Simulation summary

* CdGa2SiP4 [I-42m], temperature: 300, mass of: Si, mass: 118.7: Boltzmann equation in PET-MAD, on a structure that the potential relaxed and DFT didn't, with Si's mass set to 118.7 mean lattice thermal conductivity at 300 K by the Boltzmann equation in a learned potential, with one element's mass changed 25.98 W/(m K), lattice thermal conductivity in its best direction at 300 K by the Boltzmann equation in a learned potential, with one element's mass changed 27.27 W/(m K), lattice thermal conductivity in its worst direction at 300 K by the Boltzmann equation in a learned potential, with one element's mass changed 23.40 W/(m K), ratio of the best direction's lattice thermal conductivity to the worst's at 300 K by the Boltzmann equation in a learned potential, with one element's mass changed 1.17, mean lattice thermal conductivity with one isotope of each element at 300 K by the Boltzmann equation in a learned potential, with one element's mass changed 27.69 W/(m K), mean width of the phonons, as a share of their frequency, at 300 K by the Boltzmann equation in a learned potential, with one element's mass changed 0.47 %
* Rb₂Si₄O₉ [P1̄], temperature: 300, mass of: Rb, mass: 223.0: Boltzmann equation in PET-MAD, on a structure that the potential relaxed and DFT didn't, with Rb's mass set to 223 mean lattice thermal conductivity at 300 K by the Boltzmann equation in a learned potential, with one element's mass changed 0.99 W/(m K), lattice thermal conductivity in its best direction at 300 K by the Boltzmann equation in a learned potential, with one element's mass changed 1.36 W/(m K), lattice thermal conductivity in its worst direction at 300 K by the Boltzmann equation in a learned potential, with one element's mass changed 0.33 W/(m K), ratio of the best direction's lattice thermal conductivity to the worst's at 300 K by the Boltzmann equation in a learned potential, with one element's mass changed 4.06, mean lattice thermal conductivity with one isotope of each element at 300 K by the Boltzmann equation in a learned potential, with one element's mass changed 0.99 W/(m K), mean width of the phonons, as a share of their frequency, at 300 K by the Boltzmann equation in a learned potential, with one element's mass changed 3.72 %
* YbBe₂P₂ (ytterbium beryllium phosphide) [P3̄m1], temperature: 300, grain: 50, mass of: Yb, mass: 40.0: Boltzmann equation in PET-OMat, on a structure that the potential relaxed and DFT didn't, with Yb's mass set to 40 mean lattice thermal conductivity at 300 K by the Boltzmann equation in a learned potential, with one element's mass changed 23.67 W/(m K), lattice thermal conductivity in its best direction at 300 K by the Boltzmann equation in a learned potential, with one element's mass changed 27.00 W/(m K), lattice thermal conductivity in its worst direction at 300 K by the Boltzmann equation in a learned potential, with one element's mass changed 17.01 W/(m K), ratio of the best direction's lattice thermal conductivity to the worst's at 300 K by the Boltzmann equation in a learned potential, with one element's mass changed 1.59, mean lattice thermal conductivity with one isotope of each element at 300 K by the Boltzmann equation in a learned potential, with one element's mass changed 23.81 W/(m K), mean width of the phonons, as a share of their frequency, at 300 K by the Boltzmann equation in a learned potential, with one element's mass changed 0.80 %
* HgAl₄As₄Te [Imm2], temperature: 300, mass of: Al, mass: 9.0: Boltzmann equation in PET-MAD, on a structure that the potential relaxed and DFT didn't, with Al's mass set to 9 mean lattice thermal conductivity at 300 K by the Boltzmann equation in a learned potential, with one element's mass changed 2.81 W/(m K), mean lattice thermal conductivity with one isotope of each element at 300 K by the Boltzmann equation in a learned potential, with one element's mass changed 2.83 W/(m K), mean width of the phonons, as a share of their frequency, at 300 K by the Boltzmann equation in a learned potential, with one element's mass changed 3.14 %, share of the lattice thermal conductivity that is tunnelling between modes at 300 K by the Boltzmann equation in a learned potential, with one element's mass changed 5.02 %, share of the heat-carrying phonons' scattering that is by four-phonon collisions at 300 K by the Boltzmann equation in a learned potential, with one element's mass changed 14.2 %, free path beyond which half of the heat is carried at 300 K by the Boltzmann equation in a learned potential, with one element's mass changed 12.3 nm
* PbY₃BiSi₃O₁₃ [P6₃], temperature: 300, mass of: Bi, mass: 88.9: Boltzmann equation in PET-MAD, on a structure that the potential relaxed and DFT didn't, with Bi's mass set to 88.9 mean lattice thermal conductivity at 300 K by the Boltzmann equation in a learned potential, with one element's mass changed 1.23 W/(m K), lattice thermal conductivity in its best direction at 300 K by the Boltzmann equation in a learned potential, with one element's mass changed 1.77 W/(m K), lattice thermal conductivity in its worst direction at 300 K by the Boltzmann equation in a learned potential, with one element's mass changed 0.96 W/(m K), ratio of the best direction's lattice thermal conductivity to the worst's at 300 K by the Boltzmann equation in a learned potential, with one element's mass changed 1.84, mean lattice thermal conductivity with one isotope of each element at 300 K by the Boltzmann equation in a learned potential, with one element's mass changed 1.23 W/(m K), mean width of the phonons, as a share of their frequency, at 300 K by the Boltzmann equation in a learned potential, with one element's mass changed 4.59 %
* CuPtO₂ (copper platinum oxide) [Pmna], temperature: 300, mass of: Pt, mass: 106.4: Boltzmann equation in PET-OMat, on a structure that the potential relaxed and DFT didn't, with Pt's mass set to 106.4 (remark: without scattering by spins) mean lattice thermal conductivity at 300 K by the Boltzmann equation in a learned potential, with one element's mass changed 24.69 W/(m K), lattice thermal conductivity in its best direction at 300 K by the Boltzmann equation in a learned potential, with one element's mass changed 28.42 W/(m K), lattice thermal conductivity in its worst direction at 300 K by the Boltzmann equation in a learned potential, with one element's mass changed 20.69 W/(m K), ratio of the best direction's lattice thermal conductivity to the worst's at 300 K by the Boltzmann equation in a learned potential, with one element's mass changed 1.37, mean lattice thermal conductivity with one isotope of each element at 300 K by the Boltzmann equation in a learned potential, with one element's mass changed 25.02 W/(m K), lattice thermal conductivity along a at 300 K by the Boltzmann equation in a learned potential, with one element's mass changed 28.42 W/(m K)